r²SCAN0 run on rock-salt PbSe in Fm-3m finished: formation energy = -0.7 eV per atom [experimental value: formation enthalpy -103.2 kJ/mol, or -0.53472 eV/atom (clausthalite, 298 K)]
optB88-vdW run on diopside (CaMgSi2O6) finished: formation energy = -3.2 eV per atom [experimental value: formation enthalpy -3210.8 kJ/mol (diopside, 298.15 K)]
r²SCAN+D4 run on Li2MoO4 in No. 148 finished: formation energy = -2.3 eV per atom [experimental value: formation enthalpy -1521 kJ/mol (hexagonal)]
rev-vdW-DF2 run on spinel LiTi2O4 in Fd-3m finished: formation energy = -3.0 eV per atom
rVV10 run on chalcopyrite AgGaTe2 finished: formation energy = -0.2 eV per atom [experimental value: formation enthalpy -140.2 kJ/mol]
GGA-PBEsol run on rock-salt TiC in Fm-3m finished: formation energy = -0.9 eV per atom [experimental value: formation enthalpy -185 kJ/mol (NaCl type, 298 K)]
PBE+D3 run on tetragonal TlInSe2 finished: formation energy = -0.5 eV per atom
rev-vdW-DF2 run on HfAg in No. 129 finished: formation energy = -0.1 eV per atom